Relaxed structures from a DFT study of an O vacancy holding one H in amorphous In-Ga-Mg oxide (In:Ga:Mg = 1:1:1)

They can include metastable forms and reference structures, such as a clean host or a free molecule. Learned potentials proposed many of the starting structures, and made any amorphous part.

A periodic cell (Ga22HIn22Mg22O87, charge +1), relaxed in HSE06:
154
Lattice="12.4633 0 0 0 12.4633 0 0 0 12.4633" pbc="T T T"
O 10.863 9.867 0.044
Ga 3.003 4.385 0.146
In 4.201 11.271 0.249
Mg 9.082 3.897 0.254
O 6.266 11.013 0.262
O 8.234 5.667 0.448
O 8.501 0.757 0.537
Ga 11.737 0.825 0.843
Mg 7.038 9.339 0.909
O 0.613 11.619 0.929
O 10.675 2.559 0.978
O 0.082 5.161 0.991
O 4.099 9.294 1.024
O 0.391 8.053 1.315
O 0.716 1.795 1.451
O 5.765 1.442 1.554
Mg 11.026 6.475 1.573
Mg 1.605 6.321 1.686
Mg 9.897 9.621 1.891
O 3.309 12.172 1.855
In 7.1 12.226 1.866
Ga 9.319 1.584 2.042
O 2.9 4.59 1.993
Mg 7.6 6.434 2.139
O 10.632 0.227 2.243
Ga 1.613 0.368 2.204
O 8.585 3.347 2.237
In 12.155 3.519 2.207
O 6.067 4.962 2.219
In 0.514 9.947 2.21
O 9.638 7.712 2.292
O 6.46 8.145 2.336
O 8.114 10.384 2.252
Ga 4.671 8.622 2.646
In 6.606 2.98 2.845
O 3.373 7.317 2.805
O 10.877 5.005 3.045
O 11.191 10.095 3.281
O 8.053 1.044 3.35
In 4.462 5.535 3.4
In 4.3 0.608 3.469
Mg 2.521 3.479 3.528
O 2.357 1.508 3.617
O 1.073 6.303 3.64
O 0.75 11.843 3.599
O 5.95 11.86 3.727
O 4.789 2.633 3.822
Ga 11.303 12.012 3.83
In 7.106 9.609 3.922
In 9.24 4.23 4.046
O 8.278 6.106 4.027
O 0.627 3.558 4.097
Ga 9.575 7.41 4.11
O 1.255 9.267 4.128
Ga 2.121 7.634 4.216
O 5.023 9.304 4.312
O 11.476 1.295 4.689
In 12.116 5.377 4.889
O 5.462 6.514 4.878
O 7.424 3.595 4.956
O 3.313 4.565 5.049
O 11.147 7.278 4.97
O 8.79 8.885 4.957
Mg 11.768 9.1 4.993
Mg 1.803 11.037 5.026
Mg 7.323 0.376 5.101
In 0.926 1.752 5.191
O 3.55 11.981 5.321
Mg 6.953 5.532 5.411
O 10.452 11.477 5.428
Mg 5.126 10.827 5.56
O 7.336 10.921 5.735
In 4.474 2.931 5.828
O 10.331 4.473 5.801
O 2.881 7.473 5.879
Ga 9.107 10.412 5.976
Mg 4.889 7.9 6.087
Mg 10.401 0.875 6.216
H 2.484 9.914 6.22
O 5.825 1.226 6.301
O 2.645 2.114 6.518
O 1.126 12.32 6.649
O 8.533 1 6.682
O 0.61 5.043 6.76
In 2.629 5.592 6.812
Ga 2.932 0.314 6.903
In 7.47 2.808 6.95
O 12.016 9.271 6.992
O 5.608 4.052 7.103
O 7.879 5.891 7.072
O 5.333 9.591 7.061
Ga 9.544 5.142 7.313
In 1.596 8.84 7.295
O 9.266 10.427 7.818
Mg 6.982 10.147 7.935
O 11.182 1.061 7.972
O 5.194 7.061 8.044
Ga 5.842 0.669 8.097
O 9.007 3.599 8.226
O 1.633 6.986 8.21
Ga 0.191 0.042 8.346
O 4.106 0.028 8.281
O 10.68 6.053 8.421
Ga 10.975 9.77 8.443
Ga 0.008 5.535 8.457
Ga 6.732 6.198 8.493
Mg 8.88 0.037 8.581
O 2.743 9.884 8.639
O 6.976 11.911 8.749
O 3.005 4.722 8.832
Mg 4.588 8.878 8.78
O 6.454 2.212 8.904
Mg 10.627 2.634 9.073
In 4.898 3.728 9.097
O 12.346 3.679 9.246
O 1.575 0.82 9.335
O 11.999 11.078 9.302
In 1.779 2.931 9.605
O 7.961 7.068 9.657
O 6.477 4.855 9.798
O 6.24 9.514 9.81
Mg 7.95 3.156 9.921
O 10.402 8.746 9.887
Ga 3.407 0.362 10.003
O 9.177 1.544 9.964
O 3.707 2.238 9.973
In 2.413 6.461 10.113
O 0.373 6.123 10.228
In 9.869 6.523 10.353
Ga 2.328 9.721 10.369
O 3.478 8.248 10.512
Mg 6.679 11.314 10.689
O 8.788 11.368 10.683
Ga 6.949 8.114 10.766
O 10.124 4.408 10.996
O 5.078 0.253 11.109
O 2.86 11.352 11.1
O 0.76 9.387 11.189
Ga 9.55 9.764 11.173
Ga 9.428 0.497 11.435
Mg 12.322 11.153 11.441
In 12.169 4.62 11.475
O 11.251 0.33 11.64
O 1.639 3.667 11.575
O 7.366 3.167 11.801
O 5.839 7.173 11.884
O 8.181 8.841 11.932
In 5.65 2.024 12.025
O 4.685 3.91 12.015
In 6.438 5.15 12.061
O 10.938 6.94 12.065
Ga 12.052 8.357 12.106
O 2.783 6.223 12.245
Mg 4.05 7.736 12.29
